Computed values

ωB97X-D3(BJ) predicts that the transition state of the gas-phase protolysis Si(OCH3)4 + HCOOH → Si(OCH3)3(OCHO) + CH3OH (singlet path) has an unsigned imaginary frequency ν_i of 56 1/cm and a Hirshfeld partial charge summed over the first reactant's atoms of 0.02 e.

ωB97X-D3(BJ) gives the W(CH3)5(NH2) + NH3 → W(CH3)4(NH2)2 + CH4 TS (protolysis, gas phase) (singlet PES) an unsigned imaginary frequency ν_i of 1449 1/cm, a bond length d_W–H of the additional bond between the two reacting species of 2.05 Å, a W-H MBO (additional reactant–reactant bond) of 0.15 and a Hirshfeld partial charge summed over the first reactant's atoms of -0.02 e.

B3LYP-D4/C-PCM gives the first transition state in the aqueous cleavage of the Si-Ge bond of Si(GeH3)(OH)2-GeH3 (a cluster model of SiGe) by HF with HCl (3 further explicit waters, etchant at 1 mol/L, its parts already together, associative path; at this point: Si-F forms and H transfer) an imag. freq. (abs. value) of 196 1/cm.

ωB97X-D3(BJ) predicts that the Hf(OH)3F + H2O → Hf(OH)4 + HF TS (protolysis, gas phase) (singlet PES) has an unsigned imaginary frequency ν_i of 252 1/cm and a Hirshfeld partial charge summed over the first reactant's atoms of -0.01 e.

B3LYP-D4/C-PCM gives the first transition state in the aqueous cleavage of the Si-Br bond of Si(SiH3)3-Br (a cluster model of silicon after a halogen's etch) by HF (3 further explicit waters, etchant at 1 mol/L, associative path; at this point: Si-F forms and 2 H transfers) an imag. freq. (abs. value) of 183 1/cm.

ωB97X-D3(BJ) gives the SiF2(OH)2 + H2O → SiF(OH)3 + HF TS (protolysis, gas phase) (singlet PES) an unsigned imaginary frequency ν_i of 536 1/cm and a Hirshfeld partial charge summed over the first reactant's atoms of -0.21 e.

B3LYP-D4/C-PCM gives the transition state in the aqueous cleavage of the Y-O bond of Y(OH)2(H2O)-OSi(OH)3 (a cluster model of a silicate of Y) by water (3 further explicit waters, in pure water, hydrolysis; at this point: Y-O breaks) an imag. freq. (abs. value) of 93 1/cm.

ωB97X-D3(BJ) predicts that the transition state of the gas-phase insertion TaH3Cp2 + SiH2 → TaH2(SiH3)Cp2 (singlet PES) has an unsigned imaginary frequency ν_i of 206 1/cm and a Hirshfeld partial charge summed over the first reactant's atoms of 0.35 e.

ωB97X-D3(BJ) gives the AlH(CH3)(NH2) + NH3 → AlH(NH2)2 + CH4 TS (protolysis, gas phase) (singlet PES) an unsigned imaginary frequency ν_i of 1509 1/cm, a bond length d_Al–H of the additional bond between the two reacting species of 1.81 Å, an Al-H MBO (additional reactant–reactant bond) of 0.17 and a Hirshfeld partial charge summed over the first reactant's atoms of -0.04 e.

ωB97X-D3(BJ) predicts that the transition state of the gas-phase addition Nb((CH3)3CN)(N(CH3)2)3 + BH3 → NbH(BH2NC(CH3)3)(N(CH3)2)3 (step 2 of 2 along the singlet reaction coordinate) has an unsigned imaginary frequency ν_i of 159 1/cm, a bond length d_Nb–B of the additional bond between the two reacting species of 2.45 Å, a Nb-B MBO (additional reactant–reactant bond) of 0.29, a bond length d_Nb–H of the additional bond between the two reacting species of 2.30 Å, a Nb-H MBO (additional reactant–reactant bond) of 0.15 and a Hirshfeld partial charge summed over the first reactant's atoms of 0.16 e.

ωB97X-D3(BJ) gives the transition state of the gas-phase protolysis Pt(CH3)2(cod) + CH3SH → Pt(CH3S)(CH3)(cod) + CH4 (singlet path; cod: 1,5-cyclooctadiene) an unsigned imaginary frequency ν_i of 1285 1/cm, a bond length d_Pt–H of the additional bond between the two reacting species of 1.86 Å, a Pt-H MBO (additional reactant–reactant bond) of 0.18 and a Hirshfeld partial charge summed over the first reactant's atoms of 0.14 e.

B3LYP-D4/C-PCM gives the second transition state for cleavage of the Si-N bond in the silicon nitride cluster model Si(NH2)3-NH2 by aqueous H2F3⁻ (3 further explicit waters, etchant at 1 mol/L, associative path; at this point: 2 H transfers) an imag. freq. (abs. value) of 868 1/cm.